Computed values

At the LDA level, trigonal Cu<sub>2</sub>Pt (P-3m1) shows a density of states within about 0.2 eV of the Fermi level of 0.347 states/eV per atom and a mean Fermi velocity of 8.472 10⁵ m/s.
According to WC, fluorite-type LaH<sub>2</sub> has a density of states within about 0.2 eV of the Fermi level of 0.316 states/eV per atom and a mean Fermi velocity of 5.112 10⁵ m/s.